{"compound": "Nb5Cu(110) slab", "space_group": "P4/mmm", "method": "GGA-PBEsol", "surface energy [J/m²]": 2.38}
{"compound": "CdInSbTe(11-20) slab", "space_group": "R3m", "method": "r2SCAN+rVV10", "surface energy [J/m²]": 0.47}